Simulation summary

TaCoTe₅ (Cmcm) | PBEsol | density of electronic states g(E) within roughly 0.4 eV on either side of the Fermi level 0.607 states/eV per atom
Sc2Pt2In (P4/mbm), neutral In-on-Sc antisite, 30-atom cell | PBEsol | density of electronic states g(E) within roughly 0.4 eV on either side of the Fermi level 0.601 states/eV per atom
Ti₂V₅W₅ (P3m1) | PBEsol | density of electronic states g(E) within roughly 0.4 eV on either side of the Fermi level 1.194 states/eV per atom
Mn2Pd3Au6 (C2/m) | r2SCAN-L | density of electronic states g(E) within roughly 0.4 eV on either side of the Fermi level 0.368 states/eV per atom | spin polarisation near the Fermi level -22.56 % | maximum atom-resolved spin moment 4.083 μ_B
Nb₅Se₄ (I4/m) | rev-vdW-DF2 | density of electronic states g(E) within roughly 0.4 eV on either side of the Fermi level 0.559 states/eV per atom
BaPt2InSn (P-1), neutral Sn-on-In antisite, 30-atom cell | r2SCAN | density of electronic states g(E) within roughly 0.4 eV on either side of the Fermi level 0.508 states/eV per atom
Fe₃SnC (Pm3̄m) | HSE06 | density of electronic states g(E) within roughly 0.4 eV on either side of the Fermi level 0.144 states/eV per atom
ε-W₂C, sodium incorporated on the tungsten sublattice, 1 in 18 | LDA | density of electronic states g(E) within roughly 0.4 eV on either side of the Fermi level 0.469 states/eV per atom
Zr5Sb3As (P63/mcm), P substituting for Sb, 1 in 12 | r2SCAN | density of electronic states g(E) within roughly 0.4 eV on either side of the Fermi level 0.522 states/eV per atom
Sr₂Rh₄CuSb₃ (C222), cobalt incorporated on the rhodium sublattice (site 1 of 3), 1 in 12 | HISS | density of electronic states g(E) within roughly 0.4 eV on either side of the Fermi level 0.419 states/eV per atom | spin polarisation near the Fermi level -3.49 % | M_tot per cell 1.452 μ_B | maximum atom-resolved spin moment 1.878 μ_B
Sr2CaRuO6 (P21/c), Ir substituting for Ru, 1 in 4 | PBEsol (remark: doubtful) | density of electronic states g(E) within roughly 0.4 eV on either side of the Fermi level 0.375 states/eV per atom | spin polarisation near the Fermi level 43.97 % | M_tot per cell 3.008 μ_B | maximum atom-resolved spin moment 1.139 μ_B
MoVS₃Te (P6̄m2) | rVV10 | density of electronic states g(E) within roughly 0.4 eV on either side of the Fermi level 0.392 states/eV per atom | spin polarisation near the Fermi level -28.45 % | maximum atom-resolved spin moment 0.720 μ_B
Y₅Rh₂Ag (Fmmm) | vdW-DF3-opt1 | density of electronic states g(E) within roughly 0.4 eV on either side of the Fermi level 0.933 states/eV per atom
Ta₂AuAl (Immm), lithium incorporated on the gold sublattice, 1 in 9 | HSE06 | density of electronic states g(E) within roughly 0.4 eV on either side of the Fermi level 0.438 states/eV per atom
C15 TaCo₂, titanium incorporated on the cobalt sublattice, 6.25% Ti | OFR2 | density of electronic states g(E) within roughly 0.4 eV on either side of the Fermi level 1.301 states/eV per atom | spin polarisation near the Fermi level -9.04 % | M_tot per cell 3.447 μ_B | maximum atom-resolved spin moment 0.430 μ_B
Y₂Ir₂O₇ (Fd3̄m), selenium incorporated on the oxygen sublattice (next to 2 Ir), 1 in 28 | optB88-vdW | density of electronic states g(E) within roughly 0.4 eV on either side of the Fermi level 0.462 states/eV per atom